First-principles data

formula, symmetry, method, shallow-donor binding energy in the hydrogenic effective-mass approximation [meV], orbit radius of a donor electron in the hydrogenic model [Å], total (electronic + ionic) dielectric constant ε_0 for screening of a point charge
ordered Hg0.5Cd0.5Se0.4S0.6, P2, r2SCAN+rVV10, 2.8, 161.2, 16.1
ordered Mg0.5Hg0.5Te, I-42d, r2SCAN+rVV10, 11.1, 50.7, 12.8
SrCa2GeS4, Pm, r²SCAN, 33.2, 16.9, 12.6
Na2BaPb2TeSe3, R3m, r2SCAN+rVV10, 11.0, 22.2, 29.7
HgZn2Si3As6, Fdd2, r²SCAN, 5.1, 96.8, 14.6
CaMgS2, R-3m, r2SCAN+rVV10, 60.2, 9.7, 12.1
HoAgTi2O6, Pm, r²SCAN, 2.4, 27.9, 111.5
HgCd6Te7, R3, r2SCAN+rVV10, 7.8, 78.8, 11.7
Cu3InGa7AlAs6S6, Pmm2, r²SCAN, 10.0, 60.1, 11.9
ZnGaGeAs3, C2221, r2SCAN+rVV10, 3.1, 160.5, 14.5
Zn4In8Se15S, P1, r²SCAN, 22.1, 32.3, 10.1
HgZn2Te3, Cc, r2SCAN+rVV10, 5.8, 93.1, 13.4
Ag2HgGeSe2S2, P1, r²SCAN, 7.3, 66.4, 14.8
Rb2Si3O7, P63/mmc, r²SCAN, 156.76, 6.5, 7.4
CdIn2Se4, P-42m, r2SCAN+rVV10, 20.3, 34.3, 10.3
HgZnGa3As3Se2, R3m, r2SCAN+rVV10, 3.2, 154.4, 14.4
PbSi3C4, P-43m, r²SCAN, 78.8, 7.4, 12.3
InSe2, C2/m, r2SCAN+rVV10, 14.2, 35.4, 14.1
ordered Mg0.75Zn0.25Sc2Se4, P-4m2, r2SCAN+rVV10, 30.6, 15.8, 14.8
Cd3BeSe4, P-43m, r2SCAN+rVV10, 21.6, 34.7, 9.6
CaBeSi2C3, P63/mmc, r²SCAN, 22.1, 17.4, 18.2
ZnGa2GeAs4, I-42m, r2SCAN+rVV10, 3.6, 142.6, 14.0
CuCdAlTe3, Cm, r2SCAN+rVV10, 15.9, 42.5, 10.6
CsRaBiTeO6, P42/mmc, r²SCAN, 3.46, 56.0, 37.6